Al at the coincidence interface of Mo(110) with Ta-terminated WC-type TaN(0001) (most stable site, one solute atom per 1.05 nm², matched at 15:14 surface cells, rotated by 0.4°, TaN strained by 1.4% and -0.7%) was studied in DFT-r2SCAN (remark: an idealized interface, with no sites tried inside the TaN), where its d_min(Al-Mo) at the Al solute equals 2.70 Å, its d_min(Al-Ta) at the Al solute equals 2.77 Å, its Bader partial charge of the Al impurity atom equals 0.93 e and its Voronoi volume of the Al solute equals 16.4 Å³.
Within DFT-r2SCAN, Al at the coincidence interface of Mo(110) with bcc Ta(110) (most stable site, one solute atom per 0.63 nm², matched at 9:8 surface cells, rotated by 19.5°, Ta strained by 1.1% and 1.1%) (remark: an idealized interface, with no sites tried inside the Ta; an atom of the conductor has entered the other material) is found to have a d_min(Al-Mo) at the Al solute of 2.58 Å, a d_min(Al-Ta) at the Al solute of 2.69 Å and a Voronoi volume of the Al solute of 15.6 Å³.
Within DFT-r2SCAN, Al at the Σ13 (510)[001] symmetric tilt grain boundary in bcc Mo (most stable solute configuration, Γ = 1/0.76 atoms/nm²) is found to have a d_min(Al-Mo) at the Al solute of 2.56 Å, a Bader partial charge of the Al impurity atom of 1.22 e and a Voronoi volume of the Al solute of 15.8 Å³.